Compound; Space group; System; Theory; Remark; Result; measured
Li2 S4 Si1 Zn1; Pc; -; r²SCAN, averaged at 300 K, over all directions; -; mean hole mass 1.34 mₑ; -
Au12 Ti1; Im3̄; (111) surface plane; DFT (r2SCAN); -; work function 5.13 eV; -
Fe3 Mn3 Si2 Zr4; P6̄m2; -; DFT (r2SCAN); -; lead of the lowest order, collinear or not, over parallel spins 45 meV per magnetic atom; -
O6 Ti2 V1; C2/m; -; r²SCAN+rVV10; -; formation energy -3.11 eV/atom; -
K4ZnSe3; P21/m; (100) surface; r²SCAN+rVV10; -; surface energy 0.30 J/m2; -
In3 Mg1 N2 Ni8; P2/m; (001) surface plane; DFT (r2SCAN); -; adsorption energy of whole CO2 in r2SCAN -0.72 eV; -
Ba1 Ge3 Mg5; Pnma; -; DFT (r2SCAN); -; volume 22.8 Å³/atom; -
Be3 Mg1 Te4; I4̄2m; -; DFT (r2SCAN); -; formation energy -0.56 eV/atom; -
Mo2 N1; P6₃/mmc; (101̄3) surface plane; DFT (r2SCAN); -; work function 4.25 eV; Mo2 N1 (phase not stated): work function 5.33 eV
Al1 Ni1 Pd4 Pt8; Amm2; -; DFT (r2SCAN); the magnetic order is undecided; "largest atomic moment 1.21 μB; magnetisation 0.17 T; size of the spin polarisation at Fermi level 11 %"; -
Ba1 Ge3 Ni5; Cmcm; -; DFT (r2SCAN); -; formation energy -0.40 eV/atom; -
C2 N1 Np1 Zr2; P4/nmm; -; DFT-PBEsol; -; volume 13.1 Å³/atom; -
DyPt3Si2; C2/m; (001) surface; DFT (r2SCAN); -; surface energy 1.55 J/m2; -
Cu4 O24 Ru1 U1 V6; P2₁/c; -; r²SCAN+U+rVV10; -; theoretical band gap 0.61 eV; -
Bi1 F7 Zn1; Pmma; -; r²SCAN+rVV10; -; bulk modulus 21 GPa; -
Ca2 Cl2 F4 N6 Th5; R3̄m; -; r²SCAN+rVV10; -; net magnetic moment 0.00 μB/atom; -
Ce2 Gd1 Rb5 S8; C2/m; (010) surface plane; r²SCAN+rVV10; may be polar; surface energy 0.53 J/m2; -
Hf4 In1 S8; R3̄m; -; DFT (r2SCAN); -; "shear modulus 18 GPa; Young's modulus 46 GPa"; -
Al1 S8 Zr4; R3̄m; -; DFT (r2SCAN); -; net magnetic moment 0.00 μB/atom; -
Al1 Ge1 Se3; R3̄; neutral Se vacancy; HSE06+D3; -; change of the net moment by a vacancy 0.00 μB; -
Ag2 Cd1 Se4 Sn1; Pm; (102̄) surface plane; r²SCAN+rVV10; perhaps lowered by a distortion; surface energy 0.37 J/m2; -
1T-TiTe₂; P3̄m1; -; rev-vdW-DF2; -; "density 6.32 g/cm³; energy above competing phases -29 meV/atom; states at Fermi level 0.51 per eV per atom"; density 6.34 g/cm³ (hexagonal)
Sb3AsS4Br4; P1; (201) surface; r²SCAN+rVV10; -; surface energy 0.22 J/m2; -
Mg1 P4 Si1 Tl2; I4̄2m; -; DFT (r2SCAN); -; "shear modulus 32 GPa; Young's modulus 83 GPa"; -
γ-CaP2O6; Cc; -; DFT (r2SCAN); -; theoretical band gap 6.49 eV; -
V2W4O17; C2/m; -; DFT (r2SCAN); -; formation energy -2.28 eV/atom; -
Ga1 In3 N2 Ni8; P2₁/m; -; DFT (r2SCAN); -; bulk modulus 160 GPa; -
Ca3 Pb1 S4; Cmmm; -; r²SCAN+rVV10; -; formation energy -2.02 eV/atom; -
In1 La2 O2; I4/mmm; -; DFT (r2SCAN); -; bulk modulus 56 GPa; -
B3 Ni5; I4/mcm; (001) surface plane, no spin; DFT (r2SCAN); -; work function 5.27 eV; -
Rb3Ac2AuS4; P21/c; -; hybrid DFT (HSE06); -; theoretical band gap 1.80 eV; -
Ge2 Hf2 Se1 Te1; P4mm; -; r²SCAN+rVV10; -; "density 9.53 g/cm³; energy above competing phases 20 meV/atom; cohesive energy 5.36 eV/atom; states at Fermi level 0.09 per eV per atom"; -